First-principles data

Compound & Case & Functional & Remark & Fermi energy, from the orthorhombic Hf$_{0.5}$Zr$_{0.5}$O$_2$ VBM, at which charge states +2 and 0 are equally stable [eV] & Fermi energy, from the orthorhombic Hf$_{0.5}$Zr$_{0.5}$O$_2$ VBM, at which charge states 0 and -2 are equally stable [eV] \\
\hline
an O vacancy with added 2 H near the interface of orthorhombic Hf0.5Zr0.5O2(100) on amorphous SiO2 & 1.9 Å into the amorphous SiO2 from interface 1 & HSE06 & one site in one model; the passivant doesn't stay bonded at the defect; this method missed its lab check & 3.67 & 4.66 \\